isolated neutral Sn–Au diatomic system, lowest electronic state found, spin-unrestricted by scalar-relativistic PBE0 (remark: unlike r2SCAN's) => net number of unpaired spins (0.6 Å apart) 3
an isolated pair of neutral Si and Ge atoms, lowest electronic state found, spin-unrestricted by scalar-relativistic MP2 (remark: unlike r2SCAN's) => net number of unpaired spins (0.4 Å apart) 0.00, net number of unpaired spins (1.8 Å apart) 0.00
an isolated pair of neutral F and W atoms, lowest electronic state found, spin-unrestricted by scalar-relativistic r2SCAN => net number of unpaired spins (1.1 Å apart) 1, net number of unpaired spins (1.2 Å apart) 1, net number of unpaired spins (1.3 Å apart) 1, net number of unpaired spins (1.4 Å apart) 1, net number of unpaired spins (1.5 Å apart) 3, net number of unpaired spins (1.6 Å apart) 5
isolated neutral Sr–Tl diatomic system, lowest electronic state found, spin-unrestricted by scalar-relativistic r2SCAN (remark: spin-contaminated, so the true ground state's may differ) => net number of unpaired spins (3 Å apart) 1
isolated neutral Cs–Hg diatomic system, lowest electronic state found, spin-unrestricted by scalar-relativistic CCSD(T) (remark: unlike r2SCAN's) => net number of unpaired spins (0.7 Å apart) 1
isolated neutral Mg–Y diatomic system, lowest electronic state found, spin-unrestricted by scalar-relativistic r2SCAN (remark: spin-contaminated, so the true ground state's may differ) => net number of unpaired spins (1.8 Å apart) 1, net number of unpaired spins (2 Å apart) 1, net number of unpaired spins (2.2 Å apart) 1, net number of unpaired spins (3 Å apart) 1
isolated neutral Sc–Ru diatomic system, lowest electronic state found, spin-unrestricted by scalar-relativistic r2SCAN => net number of unpaired spins (0.25 Å apart) 1, net number of unpaired spins (0.3 Å apart) 1, net number of unpaired spins (0.35 Å apart) 3, net number of unpaired spins (0.4 Å apart) 3, net number of unpaired spins (0.45 Å apart) 1, net number of unpaired spins (0.5 Å apart) 1
isolated neutral Na–Si diatomic system, lowest electronic state found, spin-unrestricted by scalar-relativistic ωB97M-V (remark: unlike r2SCAN's) => net number of unpaired spins (1.4 Å apart) 1, net number of unpaired spins (1.5 Å apart) 1
isolated neutral P–Ar diatomic system, lowest electronic state found, spin-unrestricted by scalar-relativistic r2SCAN => net number of unpaired spins (0.15 Å apart) 3, net number of unpaired spins (0.2 Å apart) 1, net number of unpaired spins (0.25 Å apart) 1, net number of unpaired spins (0.3 Å apart) 1, net number of unpaired spins (0.35 Å apart) 1, net number of unpaired spins (0.4 Å apart) 1
isolated neutral As–W diatomic system, lowest electronic state found, spin-unrestricted by scalar-relativistic r2SCAN => net number of unpaired spins (1.5 Å apart) 3, net number of unpaired spins (1.6 Å apart) 3, net number of unpaired spins (1.8 Å apart) 3, net number of unpaired spins (2 Å apart) 3
isolated neutral As–Re diatomic system, lowest electronic state found, spin-unrestricted by scalar-relativistic CCSD(T) (remark: unlike r2SCAN's) => net number of unpaired spins (1.4 Å apart) 2, net number of unpaired spins (1.5 Å apart) 2, net number of unpaired spins (1.6 Å apart) 2, net number of unpaired spins (1.8 Å apart) 2
an isolated pair of neutral Ru and Cd atoms, lowest electronic state found, spin-unrestricted by scalar-relativistic ωB97M-V (remark: unlike r2SCAN's) => net number of unpaired spins (0.8 Å apart) 0.00, net number of unpaired spins (1.6 Å apart) 0.00, net number of unpaired spins (2.2 Å apart) 2, net number of unpaired spins (2.4 Å apart) 2
isolated neutral Br–Pt diatomic system, lowest electronic state found, spin-unrestricted by scalar-relativistic r2SCAN => net number of unpaired spins (0.8 Å apart) 1, net number of unpaired spins (0.9 Å apart) 1, net number of unpaired spins (1 Å apart) 1, net number of unpaired spins (1.1 Å apart) 1, net number of unpaired spins (1.2 Å apart) 1, net number of unpaired spins (1.3 Å apart) 1
isolated neutral Sc–Y diatomic system, lowest electronic state found, spin-unrestricted by scalar-relativistic r2SCAN => net number of unpaired spins (1.2 Å apart) 4, net number of unpaired spins (1.3 Å apart) 4, net number of unpaired spins (1.4 Å apart) 4, net number of unpaired spins (1.5 Å apart) 4, net number of unpaired spins (1.6 Å apart) 4, net number of unpaired spins (1.8 Å apart) 0.00
isolated neutral P–Pd diatomic system, lowest electronic state found, spin-unrestricted by scalar-relativistic r2SCAN => net number of unpaired spins (1.2 Å apart) 3, net number of unpaired spins (1.3 Å apart) 3, net number of unpaired spins (1.4 Å apart) 3, net number of unpaired spins (1.5 Å apart) 3, net number of unpaired spins (1.6 Å apart) 3, net number of unpaired spins (1.8 Å apart) 3
isolated neutral Co–Tc diatomic system, lowest electronic state found, spin-unrestricted by scalar-relativistic MP2 (remark: unlike r2SCAN's) => net number of unpaired spins (0.35 Å apart) 0.00, net number of unpaired spins (0.6 Å apart) 2, net number of unpaired spins (1.6 Å apart) 0.00